With r2SCAN+D3(BJ)-ATM, we obtain for a (001)-oriented surface of LaO4V (I4_1/a) (5.9 Å film) an EA of 3.36 eV.
With GGA-PBEsol, we obtain for a (100) film of CaScSe2 (about 8 Å thick ({110} on the underlying cubic axes)) an average DOS within approximately ±0.2 eV of the Fermi level of 0.423 states/eV per atom.